[r2SCAN+rVV10 with HSE06 band edges] CaMg2Sb2(0001)/Ge(111) interface: valence offset (film less substrate) = -0.172 eV, conduction offset (film less substrate) = 0.331 eV
[r2SCAN+rVV10] BiOF(001) on TaON(100): work of separation = 1.39 J/m², shortest distance across = 2.11 Å, interface dipole = -1.49 eV
[r2SCAN+rVV10 with HSE06 band edges] Na2S(110)/CaTe(100) interface: valence offset (film less substrate) = -1.59 eV, conduction offset (film less substrate) = -0.0249 eV
[r2SCAN+rVV10 with HSE06 band edges] InAs(110)/ilmenite-type CaSnO3(01-12) interface: valence offset (film less substrate) = 2.87 eV, conduction offset (film less substrate) = -1.64 eV
[r2SCAN+rVV10 with HSE06 band edges] LiH(100)/CaHCl(001) interface: valence offset (film less substrate) = 2.00 eV, conduction offset (film less substrate) = 1.04 eV
[DFT-r2SCAN] InP(110) contacted by Ga: interface energy = 0.517 J/m²
[r2SCAN+rVV10] Pca21 ZrO2(110) on Fm-3m Cs2SnCl6(110): work of separation = 0.379 J/m², shortest distance across = 2.65 Å, interface dipole = -0.310 eV
[r2SCAN+rVV10 with HSE06 band edges] P63mc CuI(10-10) on P42/mnm SnO2(110): valence offset (film less substrate) = 2.59 eV, conduction offset (film less substrate) = 2.33 eV
[r2SCAN+rVV10] HfGeO4(001) on AgCd2GaS4(100): work of separation = 0.509 J/m², shortest distance across = 1.97 Å, interface dipole = 0.0641 eV
[HSE06 + spin-orbit coupling] GaSb/InAs1−xSbx (x = 0.0625) heterojunction, coherently strained to (110)-oriented GaSb: electron barrier from the first layer into the second = -0.909 eV, hole barrier from the first layer into the second = 0.525 eV, calculated first layer's gap = 0.593 eV, calculated second layer's gap = 0.209 eV
[r2SCAN+rVV10] Sb(0001)/rutile-type TiO2(100) interface: spacing = 2.89 Å
[r2SCAN+rVV10] Na(110) on Rh2O3(001): shortest distance across = 2.17 Å, interface dipole = -2.84 eV